First-principles data

DFT-r2SCAN predicts that a (011)-oriented Na₂CaP₂O₇ surface (space group P1̄) (Ca termination above 2 O) has an outer atoms move out from slab middle (Ca) of -0.98 Å. DFT-r2SCAN gives a (101̄0)-oriented Li₂Pd surface (space group P6/mmm) (Li termination above Pd) an outer atoms move out from slab middle (Li) of 0.02 Å.